{"compound": "amorphous In3GaZn2O8 capped with amorphous Al2O3", "system": "O vacancy with added N (charge +1; 5.2 Å into the amorphous Al2O3 from the interface; nearest its centre are N at 0.0 Å, O at 1.5 Å and Al at 1.9 Å) in a stack", "method": "PBEsol on HSE06 geometries", "remark": "atoms' shifts narrowly missed their lab check; one small model of the interface; includes a wider rearrangement of the stack", "initial-state Al 2p BE with the defect minus that without it, for one atom 3.2 Å from the defect center [eV]": 0.54, "initial-state O 1s BE with the defect minus that without it, for one atom 3.3 Å from the defect center [eV]": 0.36, "initial-state Al 2p BE with the defect minus that without it, for one atom 3.4 Å from the defect center [eV]": 0.16}
{"compound": "amorphous ZrO2 on amorphous Al2O3", "system": "O vacancy (charge +2; 0.3 Å into the amorphous Al2O3 from the interface; nearest its centre are O at 0.2 Å, Al at 1.7 Å and Zr at 2.1 Å) in a stack", "method": "PBEsol on HSE06 geometries", "remark": "atoms' shifts narrowly missed their lab check; one small model of the interface; includes a wider rearrangement of the stack; atoms move off their sites; the defect has rebonded away from its first site", "initial-state Al 2p BE with the defect minus that without it, for one atom 3.3 Å from the defect center [eV]": 0.21, "initial-state O 1s BE with the defect minus that without it, for one atom 3.4 Å from the defect center [eV]": 0.18, "initial-state O 1s BE with the defect minus that without it, for one atom 3.5 Å from the defect center [eV]": 0.19, "initial-state Zr 3d BE with the defect minus that without it, for one atom 3.5 Å from the defect center [eV]": 0.02}
{"compound": "amorphous InGaZnO4 capped with amorphous Al2O3", "system": "O vacancy (charge +2; 5.1 Å into the amorphous Al2O3 from the interface; nearest its centre are O at 2.2 Å, Al at 2.2 Å and Al at 2.2 Å) in a stack", "method": "PBEsol on HSE06 geometries", "remark": "atoms' shifts narrowly missed their lab check; one small model of the interface; includes a wider rearrangement of the stack", "initial-state Al 2p BE with the defect minus that without it, for one atom 3.4 Å from the defect center [eV]": 0.48, "defect-induced Al 2p core-level binding energy shift (initial-state approximation, single atom at 3.8 Å from the defect centre, lower-valued of 2 groups there) [eV]": 0.45, "defect-induced Al 2p BE shift without final-state effects (one atom 3.8 Å from the defect center, higher signed value of the 2 site types there) [eV]": 0.75}
{"compound": "Mo(110)/amorphous Al2O3/Mo(110) with an excess of 6.2 O atoms nm⁻²", "system": "O vacancy (1.2 Å outside the electrode's outer plane; nearest its centre are Al at 1.6 Å, Mo at 1.9 Å and Mo at 2.0 Å) in a stack", "method": "PBEsol on r2SCAN geometries", "remark": "atoms' shifts narrowly missed their lab check; one small model of the interface; the stack has a lower, rebuilt form", "initial-state Al 2p BE with the defect minus that without it, for one atom 3.4 Å from the defect center [eV]": 0.04, "initial-state Mo 3d BE with the defect minus that without it, for one atom 3.5 Å from the defect center [eV]": -0.04, "initial-state O 1s BE with the defect minus that without it, for one atom 3.6 Å from the defect center [eV]": 0.05, "initial-state Al 2p BE with the defect minus that without it, for one atom 3.6 Å from the defect center [eV]": 0.10}